Calculations on monoclinic HfNb₂TiC₄ in P2/m with r2SCAN yield an E_form of -0.90 eV/atom. With r²SCAN+D4, we obtain for orthorhombic Mg₂InPN₄ in Pmn2₁ an average volume per atom of 11.8 Å³ per atom.